With PBEsol ΔSCF on r2SCAN geometries, we obtain for the La_Hf defect in monoclinic hafnium zirconium oxide (HfZrO4) in Pc (polar orthorhombic phase, Hf and Zr in alternate (001) planes, charge -1, atom: Hf with 7 O at 1.98 to 2.28 Å, 3.8 Å from the defect) (remark: such values missed their lab check, which had only other elements; the frozen core may make Hf's shifts 10 to 20% too large) a Hf 4f core-level shift (CLS) referenced to the ideal bulk crystal of -0.25 eV.
Calculations on a Hf atom (bonded to 5 O at 2.00 to 2.14 Å and 1 F at 2.06 Å; bonded to the added F; 3.1 Å into the amorphous HfO2 from the electrode's outer plane) at interstitial F (2.5 Å into the amorphous HfO2 from the electrode's outer plane) in a stack of amorphous HfO2 sandwiched between TiN(001) electrodes with 5.2 additional O atoms/nm² with PBEsol ΔSCF on r2SCAN geometries (remark: atoms' shifts narrowly missed their lab check; one small model of the interface; the stack has a lower, rebuilt form; includes a wider rearrangement of the stack; atoms move off their sites; the frozen core made Hf's shifts 21% too large in test molecules) yield a ΔEB(Hf 4f) relative to the same atom in the defect-free system of -0.24 eV, an initial-state contribution to the Hf 4f core-level shift relative to the same atom without the defect of -0.36 eV and a final-state relaxation contribution to the Hf 4f BE shift vs. the same atom with no defect of 0.12 eV.
Calculations on Li on Hf's site in monoclinic HfO2 in P21/c (charge -1, atom: Hf with 6 O at 2.04 to 2.20 Å, 3.7 Å from the defect) with PBEsol ΔSCF on r2SCAN geometries (remark: such values missed their lab check, which had only other elements; the frozen core may make Hf's shifts 10 to 20% too large) yield a Hf 4f core-level shift (CLS) referenced to the ideal bulk crystal of -0.07 eV.
With r2SCAN ΔSCF on HSE06 geometries, we obtain for a Hf atom (bonded to 7 O at 1.92 to 2.77 Å; 3.2 Å from the defect's centre; 0.6 Å into the monoclinic HfO2 from the interface) at interstitial H (charge -1; 1.2 Å into the monoclinic HfO2 from the interface) in a stack of monoclinic HfO2(001) on amorphous SiO2 (remark: atoms' shifts narrowly missed their lab check; one small model of the interface; the frozen core made Hf's shifts 21% too large in test molecules) a ΔEB(Hf 4f) relative to the same atom in the defect-free system of -0.33 eV.